First-principles data

reaction Ni(iPr-dad)2(g) + 2 (CH3)3CNH2(g) → Ni(s) + 6 CH3CH(CH3)NCH2(g), iPr-dad: 1,4-diisopropyl-1,4-diazabutadiene by ωB97M-V with measured sublimation enthalpies (remark: this method missed its lab check) -> Δ$_r$H(298 K) 3.24 eV
α-cristobalite SiO2(101) with 4.9 single silanols per nm², band of the bend of OH bonded to Si (mixed with the Si-O stretch of OH bonded to Si; motion of the slab's own bonds; 3 modes per cell) at the reacting site before the step O-H* + Hf(OMe)4 → O-Hf(OMe)3* + MeOH, 1.6 nm² cell by r2SCAN+rVV10 -> band composition (share of the assigned motion) 60 %
diamond-cubic germanium, As–Bi defect pair (AsGe–BiGe), total magnetic moment 1 μB for q = +1 and 0 μB for q = 0 by DFT (r2SCAN) (remark: one charge is never the lowest (negative U); it has rearranged away from the named sites; from an extrapolated curve; such values missed their lab check) -> Franck–Condon relaxation energy in charge state +1 after a vertical transition from charge state 0 0.57 eV, Franck–Condon relaxation energy in charge state 0 after a vertical transition from charge state +1 0.61 eV
Sn_Ga defect near the interface between amorphous HfO$_2$ and the amorphous InGaZnO$_4$ beneath it, layer: amorphous InGaZnO$_4$, distance from interface 1: 1.1 Å, bonded atoms: 5 O by HISS (remark: one site in one model; shallow levels aren't counted; a lower state of another sort isn't counted) -> Fermi-level-independent charge state in the band gap of amorphous InGaZnO$_4$ 1 e
Ti substituting for Al at the Σ5 (210)[001] symmetric tilt grain boundary in CsCl-type NiAl, 1.36 solute atoms per nm² by r2SCAN + Landauer transport (remark: this method missed its lab check on pure metals' clean boundaries; may not be converged) -> additional specific resistance due to the solute 0.089 fΩ m², Sharvin-corrected specific resistance 0.906 fΩ m², mean electron reflection probability 48.0 %, specific Landauer conductance (per unit area) 0.5294 ×10¹⁵ S/m²
(Sc, F) co-substituted perovskite BaTiO$_3$ (1 Sc on Ti sites and 1 F on O sites per 8 formula units), lowest in energy of the arrangements tried, relaxed to σ$_{ij}$ = 0, Cm space group by r2SCAN+rVV10 (remark: not checked against measurements) -> ECoN(Ti) 5, largest titanium shift from the ideal position 0.22 Å, ⟨Sc–X⟩ bond length 2.081 Å, minimum first-shell bond length R$_{min}$ of Sc 2.044 Å, ECoN(Sc) 6, largest scandium shift from the ideal position 0.05 Å
wurtzite aluminum nitride in P6$_3$mc, Os dopant on an Al site (OsAl), charge +2, spin 1/2, about Cs symmetry, nucleus: Al with 4 N at 1.85 to 1.97 Å, 3.15 Å from the atom with the most spin, mean of 2 alike by PBEsol on HSE06 geometries (remark: the isotropic part lacks core polarization) -> a$_{iso}$(²⁷Al) 14.1 MHz, b(²⁷Al) = (A$_∥$ − A$_{iso}$)/2 2.29 MHz
homogeneous gas reaction in which InH$_2$(CH$_3$) and SiH$_4$ swap ligands to yield InH$_3$ and SiH$_3$CH$_3$ by ωB97X-D3(BJ) -> reacting In-C bond length in reactant 1 2.14 Å, In–C Mayer bond order in the first reactant (reacting bond) 1.02, Hirshfeld atomic charge on indium in reactant 1 0.50 e, Si–H bond length (reacting bond, second reactant) 1.48 Å, Mayer bond index for the Si-H bond that reacts in the second reactant 0.96, q$_{Hirshfeld}$(Si) in reactant 2 0.29 e